At the LDA level, a Pb_Sn center in Si2GeSn in P-6m2 (1 in 8) shows an average DOS within approximately ±0.4 eV of the Fermi level of 0.125 states/eV per atom.
At the PBE level, ZrTi2N3 in Immm shows a calculated band-gap energy of 0.0 eV.